At the r2SCAN+D4 level, tetragonal Bi2OS2 [#129] shows a magnetic moment of 0.00 μB per atom.
At the DFT (r2SCAN) level, cubic perovskite MgCsH3 shows a magnetic moment of 0.00 μB per atom.
At the BEEF-vdW level, rhombohedral lithium aluminum fluoride Li3AlF6 [#146] shows a magnetic moment of 0.00 μB per atom.
At the HSE06+D3 level, rhombohedral Pb2TeI2 [#166] shows a magnetic moment of 0.00 μB per atom.
According to r2SCAN+rVV10, BaPb3SnS5 [R3m] has a magnetic moment of 0.00 μB per atom.
At the r2SCAN+rVV10 level, orthorhombic strontium zinc antimonide SrZnSb2 [#62] shows a magnetic moment of 0.00 μB per atom.
According to vdW-DF3-opt2, AlCl3F6 [R-3] has a magnetic moment of 0.00 μB per atom.
At the r2SCAN+rVV10 level, NbTeI [Cm] shows a magnetic moment of 0.00 μB per atom.
At the r2SCAN+rVV10 level, NaCeBr5 [I-4] shows a magnetic moment of 0.00 μB per atom.
According to DFT (r2SCAN), orthorhombic zirconium oxide ZrO2 [#60] has a magnetic moment of 0.00 μB per atom.
According to DFT-PBEsol, L12 Pt3Ge has a magnetic moment of 0.00 μB per atom.
According to DFT (r2SCAN), orthorhombic titanium tungsten antimonide Ti4WSb [#65] has a magnetic moment of 0.00 μB per atom.
At the DFT (r2SCAN) level, cubic Li3Cu intermetallic [#225] shows a magnetic moment of 0.00 μB per atom.
According to DFT (r2SCAN), hexagonal MgBC [#187] has a magnetic moment of 0.00 μB per atom.
At the DFT-PBE level, Zr2AlC MAX phase [P63/mmc] shows a magnetic moment of 0.00 μB per atom.
According to DFT (r2SCAN), Ca2GaSbO6 [P21/c] has a magnetic moment of 0.00 μB per atom.
At the r2SCAN+rVV10 level, GeSiCl4 [Amm2] shows a magnetic moment of 0.00 μB per atom.
According to r2SCAN+rVV10, orthorhombic SnICl [#62] has a magnetic moment of 0.00 μB per atom.
According to r2SCAN+rVV10, monoclinic lithium palladium chloride Li2PdCl5 [#12] has a magnetic moment of 0.00 μB per atom.
According to DFT (r2SCAN), CaB2C6 [P6/mmm] has a magnetic moment of 0.00 μB per atom.
According to DFT (r2SCAN), tetragonal NiCuZn intermetallic [#107] has a magnetic moment of 0.00 μB per atom.
According to DFT (r2SCAN), TbScO3 [Pnma] (remark: 4f moments left out) has a magnetic moment of 0.00 μB per atom.
At the DFT-PBEsol level, hexagonal Zn4GaAl intermetallic [#194] shows a magnetic moment of 0.00 μB per atom.
According to r2SCAN+rVV10, trigonal Ga4Ca3Se4S5 [#164] has a magnetic moment of 0.00 μB per atom.
According to rev-vdW-DF2, Sn5Sb4Te3 [P3m1] has a magnetic moment of 0.00 μB per atom.
At the DFT (r2SCAN) level, cubic vanadium osmium antimonide V14OsSb [#221] shows a magnetic moment of 0.00 μB per atom.
At the DFT-PBE level, rhombohedral palladium thallium indium selenide Pd3TlInSe2 [#166] shows a magnetic moment of 0.00 μB per atom.
At the r2SCAN+rVV10 level, monoclinic barium calcium fluoride BaCaF6 [#10] shows a magnetic moment of 0.00 μB per atom.
According to optB86b-vdW, rhombohedral magnesium aluminum telluride MgAl2Te4 [#166] has a magnetic moment of 0.00 μB per atom.
According to r2SCAN+rVV10, Ba2SnCl6 [P-62m] has a magnetic moment of 0.00 μB per atom.
According to DFT (r2SCAN), orthorhombic sodium radium nickel germanide NaRaNiGe [#63] has a magnetic moment of 0.00 μB per atom.
At the DFT (r2SCAN) level, tetragonal strontium zinc zirconium nitride SrZn3ZrN4 [#84] shows a magnetic moment of 0.00 μB per atom.